Calculated properties

| formula | theory | remark | reaction energy relative to isolated adsorbed species, without coadsorbate interactions [eV] |
|---|---|---|---|
| the reaction cyclo[CCH2CH2CHCHCH2CH2CH]* + O* → cyclo[CCCH2CH2CHCHCH2CH2]* + OH* on Ru(0001) | RPBE//rev-vdW-DF2 | not checked against measurements | 0.12 |
| the reaction MoOF3* → MoOF2* + F* on Mo(110) | optB88-vdW//rev-vdW-DF2 | this method puts whole depositions too far uphill | -0.16 |